Calculated properties

AlMe3 adsorbed on β-Si3N4(0001) with 6.0 Si-H and 6.0 NH per nm², molecular adsorption, coverage 0.67 nm⁻² | r2SCAN+rVV10 | shortest interfacial Al-N bond, adsorbate Al to substrate N: 2.19 Å | largest Al-C bond length change, adsorbed minus free molecule: 0.032 Å